Computed values

According to r²SCAN on r²SCAN+rVV10 geometries, a Hf atom (in C9H17HfN2; bonded to 2 N and 5 C, and to F of the surface) of reacted HfCp(NMe2)3 (split into C9H17FHfN2 (with F from the slab, with no bond to the surface) and C2H6N (on Si)) on 2×1-reconstructed Si(100) slab with both atoms of every dimer singly F-terminated (coverage 0.85 per nm²) (remark: other products may be lower) has a ground-state QTAIM charge of Hf of 2.35 e, a Hf Bader charge (core-hole state, incl. hole charge) of 2.33 e and a change in adsorbate Bader electron population from the ground state to the core-hole state (overestimates electron transfer) of 0.17.